First-principles data

r2SCAN+rVV10 predicts that a single Fe adatom on Rh(100) has a minimum adatom–Rh distance at the TS of the lowest-barrier hop of 2.28 angstrom, a Δz from the clean surface's topmost atom, at the saddle point of the hop with the lowest activation energy of 1.78 angstrom, a Bader charge at the saddle point of the lowest-barrier hop of 0.55 e and an absolute value of the Hirshfeld-projected spin moment on the adatom, easiest-hop TS of 3.65 Bohr magnetons.